compound; space group; system; method; result
zinc oxide (ZnO); P63mc; hexagonal wurtzite, tensile loading parallel to [2-1-10], cell otherwise free to deform; r2SCAN; "shortest Zn-O distance (among the unstrained crystal's neighbours, at the highest stress) 2 Å; longest Zn-O distance (among the unstrained crystal's neighbours, at the highest stress) 2.03 Å"
gaseous Zn(OH)(hfac)⁻; -; doublet, anion of: (hexafluoroacetylacetonato)(hydroxo)zinc; ωB97X-D3(BJ); "shortest Zn-O distance (center to ligand) 1.839 Å; longest Zn-O distance (center to ligand) 1.921 Å; smallest O-Zn-O angle 102 degrees; largest O-Zn-O angle 131 degrees"